First-principles data

## monoclinic Al2CrO8Zn3 in #12
r2SCAN+U results
V/N: 9.9 Å³ per atom